Calculations on InGeS<sub>3</sub> (C2/m, monoclinic) with DFT-LDA yield a volume of 21.4 Å³/atom.
Calculations on Ca<sub>4</sub>AsSe<sub>2</sub>Cl (I4/mmm, tetragonal) with r2SCAN meta-GGA yield a density of 3.415 g/cm³, a mean distance to the nearest neighbour of 2.906 Å, a lattice constant a of 5.890 Å, a lattice constant c of 12.02 Å and a mean distance from Se to its 6 nearest neighbours of 2.968 Å.